Calculated properties

ZnSiCl6, ultrathin sheet / rSCAN / electron affinity 3.57 eV
GeO2, (0001) film, about 10 Å thick / DFT-LDA / electron affinity 4.97 eV
ZrTiSn2S8, sheet / RPBE / electron affinity 6.19 eV
CaBe2As2 (#164), (11-20) surface plane, 7.7 Å thick film / r²SCAN / electron affinity 2.55 eV